Task: estimate the CCSD(T)//ωB97X-D3(BJ) result for the gas-phase dissociative ionization e⁻ + SiMeI → SiMe + I⁺ + 2 e⁻ (remark: not checked against measurements).
Answer: thermochemical threshold energy at 0 K 13.27 eV

Q: What does ωB97M-V//ωB97X-D3(BJ) give for MoOS⁺ formation from gas-phase MoO2S (e⁻ + MoO2S → MoOS⁺ + O + 2e⁻) (remark: not checked against measurements)?
A: The thermochemical threshold energy at 0 K is 13.95 eV.

Task: estimate the CCSD(T)//ωB97X-D3(BJ) result for the gas-phase dissociative ionization e⁻ + GaCl(OMe) → GaCl + OCH3⁺ (rearranged) + 2 e⁻ (remark: not checked against measurements).
Answer: thermochemical threshold energy at 0 K 8.65 eV

Task: estimate the B2GP-PLYP-D3(BJ)//ωB97X-D3(BJ) result for the gas-phase dissociative electron attachment e⁻ + Ta(SiMe3)Cl4 → TaCl4⁻ + SiMe3 (remark: not checked against measurements; a ground state's spin is unsure).
Answer: thermochemical threshold energy at 0 K 0.55 eV

Task: estimate the PBE0-D3(BJ)//ωB97X-D3(BJ) result for the gas-phase dissociative electron attachment e⁻ + Ti(vinyl)(OMe)3 → Ti(vinyl)(OMe)2 + OCH3⁻ (remark: not checked against measurements).
Answer: thermochemical threshold energy at 0 K 2.73 eV

Task: estimate the r2SCAN-D4//ωB97X-D3(BJ) result for the gas-phase dissociative electron attachment e⁻ + AlH2(nBu) → AlH(nBu) + H⁻ (remark: not checked against measurements).
Answer: thermochemical threshold energy at 0 K 2.76 eV

Q: What does ωB97M-V//ωB97X-D3(BJ) give for the gas-phase dissociative ionization e⁻ + Si(NMe2)3(OH) → Si(NMe2)2(OH) + NMe2⁺ + 2 e⁻ (remark: not checked against measurements; a ground state's spin is unsure; the ion is taken intact, though it has a lower isomer)?
A: The thermochemical threshold energy at 0 K is 13.17 eV.

Q: What does B2GP-PLYP-D3(BJ)//ωB97X-D3(BJ) give for CFCl2⁺ formation from gas-phase CFCl3 (e⁻ + CFCl3 → CFCl2⁺ + Cl + 2e⁻) (remark: this method's mean absolute error is over its lab check's limit)?
A: The thermochemical threshold energy at 0 K is 11.26 eV.